Calculated properties

Crystal	Symmetry	Case	Theory	Result
Cs3MnCl5	#140	neutral Cl interstitial, 36-atom cell	HSE06	theoretical energy gap between occupied and unoccupied states 2.186 eV; total magnetic moment per cell 19 μB; highest spin magnetic moment among all atomic sites 4.444 μB
ordered Hg0.5Zn0.5Se0.75Te0.25	#115	neutral Se on the Te site, 32-atom cell	HISS	theoretical energy gap between occupied and unoccupied states 0.807 eV
barium hexaboride	#221	La incorporated on the Ba sublattice, 1 in 8	HSE06	theoretical energy gap between occupied and unoccupied states 0.000 eV
In8P4As3Sb	P3m1	neutral Sb-on-P antisite (site 3 of 4), 48-atom cell	r²SCAN	theoretical energy gap between occupied and unoccupied states 0.000 eV